Calculated properties

Crystal; Symmetry; Functional; Result
MnFe2Si; Fm-3m; DFT-r2SCAN; formation energy per atom -0.18 eV/atom
Ag6Cu32NaK2; P-3m1; DFT-r2SCAN; "density 6.75 g/cm³; energy relative to competing phases 61 meV atom⁻¹; energy of cohesion 3.47 eV/atom; electronic density of states at the Fermi level N(EF) 0.30 per eV per atom"